Calculated properties

Task: estimate the hybrid DFT (HSE06) result for interstitial hydrogen close to the interface of m-HfO2(001) with amorphous SiO2 (0.2 Å into the amorphous SiO2 from interface 2, bonded to 1 O at charge +2, bonded to 1 Hf + 1 Si at charge -1) (remark: one site in one model; one charge is only metastable; this method missed its lab check).
Answer: defect level (+2/+1) measured from the valence band edge of monoclinic HfO2 -0.34 eV, (+2/+1) CTL below the CBM of m-HfO2 6.02 eV, (+2/+1) charge transition level above the a-SiO2 VBM 0.28 eV and thermodynamic transition level (+2/+1), energy below the conduction band minimum of amorphous SiO2 7.20 eV

Task: estimate the LAK on r2SCAN geometries result for a Zn atom (bonded to 3 O and 1 H; to 4 O without the defect; 1.94 Å from the defect) at an O vacancy holding one H (charge +1; as H on metal; the missing O was bonded to 1 Ga and 2 Zn; nearest metals Ga at 1.8 Å, Zn at 1.9 Å, Zn at 2.4 Å, Zn at 3.3 Å and Zn at 3.4 Å) in amorphous Ga-Zn oxide (Ga:Zn = 1:2) (remark: such values missed their lab check; a learned potential made the glass).
Answer: ⁶⁷Zn quadrupole coupling C_Q (eQV_zz/h) -26.9 MHz

Task: estimate the DFT (r2SCAN) result for Sn at the Σ5 (210)[001] symmetric tilt grain boundary in bcc W (substituting on the most compressed W site, one solute atom per 0.90 nm²) (remark: this method missed its lab check).
Answer: impurity segregation energy with respect to the substitutional position in bulk W (negative = attractive) -0.35 eV

Q: What does LAK ΔSCF on r2SCAN geometries give for an In atom (with a share of the trapped electrons; neighbours O at 2.19, 2.24, 2.40 and 2.50 Å; nearest metal Zn at 2.62 Å; 1.8 Å from the defect) at an O vacancy with one H 2.8 Å away (charge -1; as H on metal; the missing O was bonded to 2 In and 1 Zn; the metals nearest to the vacant site are In at 1.8 Å, Zn at 1.9 Å, In at 2.5 Å, Zn at 2.7 Å and In at 3.6 Å) in amorphous In-Zn oxide (In:Zn = 5:1) (remark: not checked against measurements; a learned potential made the glass; it may ionize in a larger cell; metals trap two of the electrons, and in HSE06 such forms are almost never as stable as charge +1; without the cell's charged background, about 0.2 eV higher per unit of positive charge)?
A: The In 3d BE shift vs. mean In BE of the defect-free film is -0.58 eV.

Q: What does DFT (r2SCAN) give for v_Si-H_i in β-silicon nitride (P6_3/m) (net spin 1 μB at charge -2 and 0 μB at charge -3) (remark: one charge is never the lowest (negative U); such values missed their lab check)?
A: The E_rel (q = -2, from the q = -3 geometry) is 0.48 eV, the SHR in charge state -2, from the geometry of charge state -3 is 7.3, the effective vibrational energy ħΩ of the charge -2 state along the -2/-3 configuration coordinate is 48 meV, the E_rel (q = -3, from the q = -2 geometry) is 0.65 eV, the SHR in charge state -3, from the geometry of charge state -2 is 9.2 and the effective vibrational energy ħΩ of the charge -3 state along the -2/-3 configuration coordinate is 58 meV.

Task: estimate the hybrid DFT (HSE06) result for As_Ge-v_O in rutile germania (P4_2/mnm) (charge 0, spin 1/2, about Cs symmetry) (remark: this charge is never the stable one).
Answer: total spin-up minus spin-down population of the As atoms 0.08 electrons, total spin-up minus spin-down population of the Ge atoms 0.46 electrons and total spin-up minus spin-down population of the O atoms 0.46 electrons

Task: estimate the hybrid DFT (HSE06) result for Ge_Si in sinoite (disilicon dinitride oxide) (net spin 0 μB at charge 0 and 1 μB at charge -1) (remark: one charge is never the lowest (negative U); such energies were too low in their lab check).
Answer: vertical defect-to-conduction-band transition energy, initial charge -1 2.87 eV and classical (Franck-Condon) emission energy for radiative hole capture at charge -1 3.72 eV

Q: What does r2SCAN molecular dynamics give for the recoil ejection of Ge from the surface of pristine Si0.5Ge0.5(100) in the p(2×2) asymmetric-dimer configuration (kick along the outward normal to the Ge atom, which has 3 Ge-Si bonds to the surface and lies 0.05 Å below the highest atom, 1.22 nm² cell at 0 K, one trajectory after a recoil of 8.459 eV)?
A: The elevation of Ge relative to its starting height at an elapsed time of 115.92 fs is 3.52 Å, the elevation of Ge relative to its starting height at an elapsed time of 147.72 fs is 4.06 Å and the elevation of Ge relative to its starting height at an elapsed time of 179.51 fs is 4.53 Å.

Q: What does HSE06 (partly with r2SCAN force constants) + T-matrix give for Ag_Si in 3C-silicon carbide (neutral, 3 unpaired electrons) (remark: not checked against measurements; leaves out scattering by the defect's spin or reorientation; from a small supercell, whose images affect the defect strongly)?
A: The lowest resonance frequency of phonon scattering from scattering phase shifts, sharp and broad resonances alike is 3.8 THz.

Task: estimate the HSE06+D3(BJ) result for interstitial H near the interface of amorphous SiO2 on monolayer MoS2 (0.4 Å into the monolayer MoS2 from interface 2, bonded to 1 O at charge +1, bonded to 1 S at charge -1) (remark: one site in one model; this method missed its lab check).
Answer: one third of the trace of the 95Mo hyperfine tensor A, atom with the most spin, charge state 0 42.0 MHz

Task: estimate the r2SCAN+rVV10 result for hexafluoroacetylacetone (enol) adsorbed on Ge(100)-(2×1), with one OH and one H on each dimer, and every OH on the same side of the row (coverage 0.78 per nm², intact) (remark: at best metastable, as a reacted form is lower in r2SCAN+rVV10).
Answer: deformation energy of the surface 0.06 eV, adsorbate distortion energy 0.02 eV, interaction energy between the deformed adsorbate and the deformed surface -0.78 eV and ΔEc,nl on adsorption (nonlocal dispersion term) -0.33 eV

Task: estimate the DD-PBE0 on HSE06 geometries result for N on O's site next to Zn on Sn's site in rutile SnO2 (P42/mnm) (charge +2, spin 1/2, about C1 symmetry, nucleus: Sn with 6 O at 2.02 to 2.14 Å, 3.18 Å from the atom with the most spin) (remark: the isotropic part lacks core polarization).
Answer: isotropic ¹¹⁹Sn hyperfine coupling constant A_iso 36.7 MHz and A_dip(¹¹⁹Sn) (A∥ = A_iso + 2A_dip) 1.49 MHz

Task: estimate the r2SCAN+rVV10 result for the band of the symmetric La-O stretch of OH bonded to La (one mode per cell) at the reacting site before the step La-O-H* + Hf(NMe2)4 → La-O-Hf(NMe2)3* + HNMe2 (earlier: LaCp3 binds at O-H and loses Cp as CpH, then H2O replaces the grafted group's Cp with OH, releasing CpH (twice)) on OH-terminated α-cristobalite SiO2(101) with 4.9 single Si-OH groups per nm² (1.6 nm² cell) (remark: other bonds also changed, which the equation doesn't show; less sure, as it couples to atoms that were held).
Answer: fraction of the band's vibrational character from the assigned motion 68 %

Q: What does r2SCAN molecular dynamics give for a recoiling W atom in WS2 (2H polytype, bonded to 6 S, 150-atom cell at 0 K, at r2SCAN+rVV10's lattice, kicked along [-1 0.52 0.48 0.11], 36° from pointing at a bonded neighbour, on a line that passes 0.9 Å from the W atom 3.0 Å ahead, one trajectory after a recoil of 35.7 eV)?
A: The distance of the primary knock-on atom (PKA) from its initial position at 94.41 fs is 2.51 Å, the distance of the primary knock-on atom (PKA) from its initial position at 140 fs is 3.12 Å, the distance of the primary knock-on atom (PKA) from its initial position at 210.35 fs is 3.87 Å, the distance of the primary knock-on atom (PKA) from its initial position at 314.52 fs is 4.14 Å, the distance of the primary knock-on atom (PKA) from its initial position at 471.14 fs is 3.41 Å and the distance of the primary knock-on atom (PKA) from its initial position at 704.32 fs is 2.53 Å.

Task: estimate the r2SCAN + T-matrix and Boltzmann transport result for As_Hf in monoclinic hafnia (charge +1, no free-carrier scattering, 1e20 defects/cm³, averaged over directions) (remark: this method missed its lab check on dopants that give free carriers; the host's anharmonic force constants fit less well than usual).
Answer: lattice thermal conductivity at 300 K with defect scattering from the mass difference only 12.5 W/(m K)

Q: What does hybrid DFT (HSE06) give for an O vacancy holding one H (charge 0; as H on metal; the missing O was bonded to 2 Ga and 1 Zn; nearest metals Ga at 1.8 Å, Zn at 2.0 Å, Ga at 2.4 Å, Ga at 2.6 Å and Zn at 3.2 Å) in a-GaZnO (Ga:Zn = 2:1) (remark: not checked against measurements; a learned potential made the glass; it may ionize in a larger cell)?
A: The ΔE vs. the mean of the q+1 and q−1 charge states (state q never stable if ΔE > 0) is 0.38 eV.

Task: estimate the RPBE//rev-vdW-DF2 result for the dissociation of RhH(CO)4* into RhH(CO)3* and CO* on the Rh(111) surface precovered with CO at 7.9 nm⁻² (1.01 nm² cell) (remark: a bond is so stretched that an adsorbate may be little more than its pieces; a ligand is bound by another atom than usual; a pose with a barely broken bond is lower; an adsorbed state may be short-lived; the saddle has no imaginary mode on a rigid slab; the top lies below the separated reactants or products).
Answer: forward activation barrier from the adsorbed reactant -0.07 eV

Q: What does DD-PBE0 on HSE06 geometries give for C on N's site next to Hf on Al's site in wurtzite AlN (P63mc) (charge -1, spin 1/2, about Cs symmetry, nucleus: Al with 4 N at 1.85 to 1.91 Å, 5.29 Å from the atom with the most spin)?
A: The ²⁷Al quadrupolar coupling constant is 2.44 MHz and the net spin within the atom's Voronoi cell is 0.012 electrons.

Task: estimate the HISS result for interstitial O near the interface of amorphous ZrO2 on amorphous Al2O3 (0.9 Å into the amorphous Al2O3 from interface 1, bonded to 2 Al + 1 Zr at charge +2, bonded to 3 Al at charge -2) (remark: one site in one model; the defect moves or rebonds away from this site; not converged with the cell's size; the same calculation in HSE06 missed its lab check).
Answer: effective correlation energy U_eff at charge state +1 -0.43 eV

Q: What does r2SCAN-D4/SMD//B3LYP-D4 give for the aqueous cleavage of the Si-O bond of Si(OSiH3)F2-OSiH3 (a cluster model of SiO2) by F⁻ (4 further explicit waters, etchant at 1 mol/L, associative path) (remark: this method missed its lab check)?
A: The Gibbs free energy of activation ΔG‡ at 25 °C for the greatest climb from the reactants or any previously reached minimum is 35.7 kJ mol⁻¹ and the log₁₀(k_TST/s⁻¹) per bond (25 °C, [etchant] = 1 M) is 6.5.

Q: What does harmonic transition-state theory on RPBE//rev-vdW-DF2 give for the reaction Ti(N(CH3)2)2Cl2* → Ti(N(CH3)2)2Cl* + Cl* on Si-terminated C54-TiSi2(111) precovered with 8.8 Si per nm² (1.36 nm² cell) (remark: DFT didn't follow the whole path; may be too fast, as any rise to the separated fragments isn't counted; the reactant is unbound in this method, so this means little)?
A: The log10(k1/s⁻¹), forward step, T = 200 °C is 11.3, the log10(k1/s⁻¹), forward step, T = 300 °C is 11.7 and the log10(k1/s⁻¹), forward step, T = 400 °C is 12.0.

Q: What does DFT-LDA give for polar orthorhombic (Pca21) HfO2 with Mg on 6.25% of the cation sites and compensating vacancies on 3.12% of the O sites ((001) film at -2% biaxial strain, one quasi-random Hf30Mg2O62 cell) (remark: not checked against measurements)?
A: The theoretical Eg (counting any defect levels) is 3.89 eV.

Q: What does B3LYP-D4/C-PCM give for the second intermediate in the aqueous cleavage of the Si-Si bond of SiH3-SiH3 (a cluster model of silicon) by OH⁻ (no further explicit waters, etchant at 1 mol/L, associative path; at this point: with the bond broken and a new group on the center)?
A: The distance between the central Si and the leaving Si is 4.175 Å, the silicon–oxygen distance in the new bond is 1.650 Å and the ∠(new bond, bond to LG) is 47 deg.

Q: What does PBEsol ΔSCF on r2SCAN geometries give for an O atom (bonded to 1 Si at 1.66 Å and 3 Mo at 2.20 to 2.33 Å; 3.7 Å from the defect's centre; 1.7 Å into the amorphous SiO2 from the electrode's outer plane) at interstitial C (0.3 Å outside the electrode's outer plane) in a stack of Mo(110)/a-SiO2/Mo(110) stack with 1.8 extra O atoms per nm² (remark: atoms' shifts narrowly missed their lab check; one small model of the interface; the stack has a lower, rebuilt form; the shift's zero is unsure by a few tenths of an eV)?
A: The O 1s BE shift (reference: mean peak position in defect-free amorphous SiO2, 3–5.5 Å from the metal) is -0.45 eV, the O 1s core-level shift in the initial-state approximation, referenced to the average over sites 3–5.5 Å from the metal in defect-free a-SiO2 is 1.09 eV and the final-state (screening) contribution to the O 1s binding-energy shift with respect to the mean peak position 3–5.5 Å from the metal in amorphous SiO2 without the defect is -1.54 eV.